Computed values

| Crystal | Symmetry | Theory | Remark | Result |
|---|---|---|---|---|
| Ra3Ga3NbSi2O14 | P1 | r2SCAN | without LO-TO splitting | highest zone-center phonon frequency 1010 cm⁻¹ |
| Be₂F₆KNa | No. 2 | r2SCAN+rVV10 | - | net magnetic moment 0.00 μB per atom |